First-principles data

- YAuCuIn (Imm2): r2SCAN meta-GGA lattice constant a 4.798 Å, lattice constant b 4.810 Å, lattice constant c 6.785 Å, density 9.844 g/cm³, mean distance to the nearest neighbour 2.934 Å, mean distance from Au to its 8 nearest neighbours 2.941 Å
- Gd3 O1 Sc1 (Pm-3m), at a pressure of 1.5 GPa: DFT (PBEsol) (remark: not the ground state) lattice constant a 4.793 Å, density 8.034 g/cm³, mean distance to the nearest neighbour 2.595 Å, shortest distance from O to its first shell of neighbours 2.396 Å, longest distance from O to its first shell of neighbours 2.396 Å, change in volume -2.090 %
- As1 B1 Ga1 N1 (P-6m2): HSE06+D3 lattice constant a 3.267 Å, density 4.212 g/cm³, mean distance to the nearest neighbour 1.886 Å, shortest distance from As to its first shell of neighbours 1.886 Å, longest distance from As to its first shell of neighbours 1.886 Å
- 2H-SiC (P63mc): HSE06 hybrid DFT lattice constant a 3.071 Å, lattice constant c 5.036 Å, density 3.237 g/cm³, mean distance to the nearest neighbour 1.880 Å, mean distance from C to its 4 nearest neighbours 1.883 Å; vs experiment: a = 3.082, c = 5.039 Å (α, hexagonal), density = 3.2 g/cm³ (2H wurtzite, single crystal, X-ray density, X-ray diffraction)